Calculated properties

YScInN3 (P3m1, No. 156), strained +3% in shear between [11-20] and [1-100] by DFT (PBE) (remark: without LO-TO splitting) -> highest zone-center phonon frequency 574 cm⁻¹
FeCoPtNi (Pmmm, No. 47) by optB88-vdW (remark: without LO-TO splitting) -> highest zone-center phonon frequency 244 cm⁻¹